First-principles data

Crystal, Case, Method, Remark, Quadrupole coupling C_Q of ¹⁷O [MHz]
"InGaZnO₄ (amorphous, low density, 4.75 g/cm³)", "O atom (bonded to 1 In, 1 Ga and 1 Zn at 1.82 to 2.17 Å), defect-free, quenched sample 5", LAK on r2SCAN geometries, such values missed their lab check; a learned potential made the glass, 3.61
amorphous indium zinc oxide with an atomic In:Zn ratio of 1:3, "O atom (bonded to 3 In and 2 Zn; to 2 In and 2 Zn without the defect; 3.72 Å from the defect) at an O vacancy holding one H (charge -1; as H on metal; the missing O was bonded to 3 In and 1 Zn; nearest metals In at 1.7 Å, Zn at 2.0 Å, Zn at 2.2 Å, Zn at 2.7 Å and Zn at 3.0 Å)", HSE06 on r2SCAN geometries, "such values missed their lab check; a learned potential made the glass; it may ionize in a larger cell; metals trap two of the electrons, and in HSE06 such forms are almost never as stable as charge +1", -1.44